1. gaseous MoF5(hmds)⁻, doublet, anion of: (bis(trimethylsilyl)amido)pentafluoromolybdenum: ωB97X-D3(BJ) widest F–Mo–N angle 180 °